First-principles data

Crystal  Space group  System  Functional  Remark  Result
TaRh2Al  P4/mmm  -3% uniaxial strain along [110]  rev-vdW-DF2  -  average DOS within approximately ±0.2 eV of the Fermi level 0.499 states/eV per atom; ⟨vF⟩ 6.001 10⁵ m/s; total energy per atom referenced to zero strain 9.414 meV/atom; σ_uniaxial (tensile > 0) -6.713 GPa
SnIn2Pd3Cu3Sb  Pm  (001)-plane biaxial strain: +1.5%  DFT-PBEsol  -  average DOS within approximately ±0.2 eV of the Fermi level 0.284 states/eV per atom; half-trace of the in-plane stress tensor (compression negative) 2.715 GPa
PdMo5  P4/mmm  -  DFT (LDA)  -  average DOS within approximately ±0.2 eV of the Fermi level 1.075 states/eV per atom
ScY2BN4  I-4m2  -  vdW-DF2  -  average DOS within approximately ±0.2 eV of the Fermi level 0.049 states/eV per atom
Au  -  +2.4% [110] uniaxial strain  r2SCAN+D3(BJ)  -  average DOS within approximately ±0.2 eV of the Fermi level 0.267 states/eV per atom; ⟨vF⟩ 14.36 10⁵ m/s
VTiGe2  Pmm2  -  DFT (LDA)  -  average DOS within approximately ±0.2 eV of the Fermi level 0.624 states/eV per atom; ⟨vF⟩ 4.034 10⁵ m/s
NiCuPTe2  Cmc21  -  DFT-r2SCAN  -  average DOS within approximately ±0.2 eV of the Fermi level 0.442 states/eV per atom
UNaK2F6  Fm-3m  -  DFT-PBEsol  doubtful  average DOS within approximately ±0.2 eV of the Fermi level 0.929 states/eV per atom; electron spin polarization in an energy window around EF 94.27 %
Mn4MoTi  F-43m  -  r2SCAN+rVV10  -  average DOS within approximately ±0.2 eV of the Fermi level 1.460 states/eV per atom
MoTaN  P4/nmm  +2% [001] uniaxial strain  DFT-PBEsol  -  average DOS within approximately ±0.2 eV of the Fermi level 0.259 states/eV per atom; total energy per atom referenced to zero strain 6.568 meV/atom; σ_uniaxial (tensile > 0) 8.631 GPa
Sn2NbTiAs2  P4mm  -  revTPSS  -  average DOS within approximately ±0.2 eV of the Fermi level 0.332 states/eV per atom
MnCo4In3  R-3m  +1% biaxial strain in the (0001) plane  DFT-r2SCAN  -  average DOS within approximately ±0.2 eV of the Fermi level 0.899 states/eV per atom; electron spin polarization in an energy window around EF -51.33 %; largest single-site spin moment (m_max) 3.682 μB